{"formula": "triclinic Tl2SiSe3", "sg": "P-1", "xc": "AMSET without the carriers' screening of phonons (r2SCAN's bands fitted to HSE06's, with spin-orbit coupling)", "n-type PF_max at 900 K (AMSET, best axis) [μW/(cm K²)]": 6.9, "AMSET n-type conductivity at 900 K for n = 10¹⁹ cm⁻³ [S/cm]": 4, "electron mobility at n = 10¹⁹ cm⁻³ and 900 K (AMSET) [cm² V⁻¹ s⁻¹]": 3}